DFT results

GGA-PBEsol gives thortveitite-type In₂Ge₂O₇ in C2/m, #12 a calculated smallest direct gap of 1.994 eV. As measured, In2Ge2O7 (C2/m) has a band gap of 4.43 eV.

LAK gives Hf₃SnO₈ in C222, #21 a formation energy per atom of -3.45 eV/atom.